Within PBEsol, K₄AgAuBi₂ [C2/m, No. 12] (+0.5% biaxial strain in the (100) plane) is found to have a directionally averaged hole effective mass (harmonic mean) of 1.146 mₑ, a ΔE vs. the undeformed cell of 0.110 meV atom⁻¹ and a mean biaxial stress (tension positive) of 0.122 GPa.
Within PBE, Ba3Ti2SnO9 [P4/mmm] (at 12 GPa) (remark: doubtful) is found to have a directionally averaged hole effective mass (harmonic mean) of 1.148 mₑ.
Within PBE, rhombohedral KNbO₃ (remark: doubtful) is found to have a directionally averaged hole effective mass (harmonic mean) of 1.697 mₑ.
Within PBE, cubic WO₃ (-3% uniaxial strain along [110], other dimensions held) (remark: doubtful) is found to have a directionally averaged hole effective mass (harmonic mean) of 1.713 mₑ and a ΔE vs. the undeformed cell of 16.66 meV atom⁻¹.
Within WC, LaYAl₂O₆ [P4/mmm, No. 123] (at 20 GPa) (remark: doubtful) is found to have a directionally averaged hole effective mass (harmonic mean) of 0.814 mₑ.
Within SCAN, WMoTe₄ [P6̄m2, No. 187] (+1% biaxial strain in the (0001) plane) (remark: doubtful) is found to have a directionally averaged hole effective mass (harmonic mean) of 0.495 mₑ.
Within PBE+D3(BJ), Sn₃SiO₈ [Cmmm, No. 65] (+1% biaxial strain in the (100) plane) is found to have a directionally averaged hole effective mass (harmonic mean) of 1.760 mₑ, a ΔE vs. the undeformed cell of 3.450 meV atom⁻¹ and a mean biaxial stress (tension positive) of 4.646 GPa.
In₃Al₅N₈ [P3m1, No. 156] (+1.5% shear strain between [1-100] and [0001]) was studied in PBEsol, where its directionally averaged hole effective mass (harmonic mean) equals 0.596 mₑ, its ΔE vs. the undeformed cell equals 0.575 meV atom⁻¹ and its τ equals 0.994 GPa.
LaSb₃O₉ [C222₁, No. 20] was studied in r2SCAN (remark: doubtful), where its directionally averaged hole effective mass (harmonic mean) equals 3.973 mₑ.
AlGa₂SbAs₂ [P3m1, No. 156] was studied in r2SCAN (remark: doubtful: the gap is so narrow that the bands may be inverted), where its directionally averaged hole effective mass (harmonic mean) equals 0.126 mₑ.
Sr₃Hf₂SnO₉ [P4/mmm, No. 123] was studied in TPSS, where its directionally averaged hole effective mass (harmonic mean) equals 1.322 mₑ.
Within rev-vdW-DF2, SnGeSe₂ [Pmc2₁, No. 26] (+1.5% biaxial strain in the (001) plane) is found to have a directionally averaged hole effective mass (harmonic mean) of 0.428 mₑ, a ΔE vs. the undeformed cell of 2.675 meV atom⁻¹ and a mean biaxial stress (tension positive) of 1.149 GPa.
Within PBE, SnHfSiO₆ [P2, No. 3] (remark: doubtful) is found to have a directionally averaged hole effective mass (harmonic mean) of 2.946 mₑ.
In₃Al₂P₅ [R3m, No. 160] was studied in r2SCAN, where its directionally averaged hole effective mass (harmonic mean) equals 0.272 mₑ.
Within r2SCAN, LiAuRe₂O₈ [I4̄, No. 82] (remark: doubtful) is found to have a directionally averaged hole effective mass (harmonic mean) of 2.744 mₑ.
Within GFN1-xTB (tight binding), SnSi₇C₈ [Cm, No. 8] (-3% uniaxial strain along [001]) is found to have a directionally averaged hole effective mass (harmonic mean) of 1.262 mₑ.